Task: estimate the PBEsol on rescaled r2SCAN geometries result for (100) cleavage with Ni replacing Cu atoms at the fracture plane in cubic Cu (copper) (Fm$\bar{3}$m, cubic) (1 Ni per 4 primitive in-plane unit cells (planar density 3.92 × 10¹⁴ cm⁻²), electrically neutral cell, fracture plane between layers initially 1.79 Å apart) (remark: the same calculation in r2SCAN missed its lab check).
Answer: change in relaxed ideal work of fracture per Ni atom (energy at the new surface minus that in the bulk, negative if embrittling) 0.38 eV and relative shift of the relaxed separation work from the pure-crystal value 6.6 %